Simulation summary

MnCo2Zn3 in Cmmm, +0.5% biaxial strain in the (001) plane by DFT (PBEsol) → total magnetic moment per atom 0.88 μB/atom
Ca2LaTaO6 in R-3 by SOGGA (remark: without LO-TO splitting) → highest Γ-point phonon frequency 757 cm-1
K2Cd2STeSe in Cm, -0.75% biaxial strain in the (001) plane by HSE06 hybrid DFT → theoretical energy band gap 2.18 eV
Ta4Mo3 in I4mm by r2SCAN meta-GGA → enthalpy of formation -0.13 eV per atom
Ag5Cu3 in I4mm by HSE03 → cell volume per atom 15.7 Å3/atom
LaZn4Ga2 in Cmmm by HSE06 hybrid DFT (remark: without LO-TO splitting) → highest Γ-point phonon frequency 219 cm-1
Ir2BC3 in Fmm2 by DFT (PBEsol) → enthalpy of formation 0.33 eV per atom
Pt2PbSi2 in P6_3/mmc by HSE06 hybrid DFT → cell volume per atom 18.3 Å3/atom
FeCo2Al3 in I4/mmm, I4/mmm atomic arrangement with 67% mixed pairs by r2SCAN meta-GGA → longitudinal acoustic velocity (polycrystalline average) 7.917 km s⁻¹, polycrystalline transverse sound velocity 4.805 km s⁻¹, ΘD (elastic) 704.2 K
V3Cr3RhGa in R3, keeping the V3Mo3RhGa lattice by MS2 (remark: doubtful) → total magnetic moment per atom 0.36 μB/atom
GaAl2B2Sb5 in R3m, R3m order with 30% unlike pairs by DFT (PBEsol) → relative energy vs. the R3m ordering with 20% heteroatomic pairs 2.609 meV atom⁻¹
PdPb3 in Pmmn by r2SCAN meta-GGA → cell volume per atom 26.9 Å3/atom
ordered HgS0.2Te0.8 in Imm2 by DFT (PBEsol) → cell volume per atom 32.7 Å3/atom
HfZrSn2S8 in C2/m, +2.4% (001) biaxial strain, out-of-plane dimension fixed by r2SCAN meta-GGA → average nearest-neighbor distance 2.569 Å, shortest Sn–X distance (X in the first shell) 2.576 Å, longest Sn–neighbour distance in the first coordination sphere 2.640 Å
ZrVS3Se in Pm by r2SCAN+rVV10 → total magnetic moment per atom 0.17 μB/atom
Mo2Ir3Co3 in P-6m2 by mTASK (remark: doubtful) → theoretical energy band gap 0.00 eV
Ti2W10Al3Cu in Fmm2, (001)-plane biaxial strain: +4.5% by r2SCAN+D3(BJ)-ATM → cell volume per atom 16.2 Å3/atom
wurtzite CdSe in P63mc, +2.4% uniaxial strain along [1-100] by HSE06 hybrid DFT → theoretical direct band gap 1.469 eV, mh* (harmonic average over directions) 0.318 m_e, E(ε) − E(0) 2.390 meV atom⁻¹, uniaxial stress (tension positive) 1.126 GPa; vs experiment: unstrained CdSe (P63mc): hole mass 0.6 m_e; unstrained CdSe (hexagonal, P63mc): band gap 1.74 eV
alpha-O in C2/m, -3% biaxial strain in the (100) plane by HSE06+D3(BJ) → total magnetic moment per atom 1.00 μB/atom
Rb2MnFeC6N6 in Fm-3m by r2SCAN meta-GGA → total magnetic moment per atom 0.31 μB/atom
Cu6BiSbSe8 in Amm2 by DFT (PBEsol) (remark: doubtful: the average over energy may be far from the value at the Fermi level itself, and can even change the other way) → electronic density of states near the Fermi level (within about 0.4 eV) 0.543 states/eV per atom
Sc9Al3O2 in P-3m1 by BEEF-vdW → electronic density of states near the Fermi level (within about 0.4 eV) 0.864 states/eV per atom
BaNiO3-type BaTiSe3 by rMS-RPBEl (remark: doubtful) → electronic density of states near the Fermi level (within about 0.2 eV) 0.288 states/eV per atom
Ir5Al7 in P3m1 by SevenNet-0 (machine-learned potential) → C44 52.10 GPa, Voigt-Reuss-Hill Poisson ratio ν_VRH 0.392, longitudinal acoustic velocity (polycrystalline average) 5.258 km s⁻¹, polycrystalline transverse sound velocity 2.217 km s⁻¹, ΘD (elastic) 304.5 K